First-principles data

Compound, Space group, System, Theory, Remark, Only stable charge [e]
Al2SbAs, P-4m2, "Bi on Sb's site, an ordered alloy", HSE06 hybrid DFT, -, 0.00
BiSbTe3, P2/m, "Mo on Bi's site, an ordered alloy", r2SCAN+rVV10 with HSE06 band edges, a further charge may be stable; this method missed its lab check, 0.00
ordered GeSe₀.₂₅S₀.₇₅, P1̄, "Mg at the Ge position, ordered alloy, Wyckoff position 2i, coordinated by 3 S at an average distance of 2.44 Å", r2SCAN+rVV10 with HSE06 band edges, -, 0.00
ordered In₀.₇₅Al₀.₂₅As, P4̄3m, "vanadium at the Al position, atomically ordered alloy", HSE06 hybrid DFT, this method missed its lab check, 0.00
arsenic(III) selenide (As₂Se₃), C2/m, "Bi at the As position, 4i Wyckoff site, 3 Se neighbours, mean distance 2.47 Å", DD-RSH-CAM, this method missed its lab check, 0.00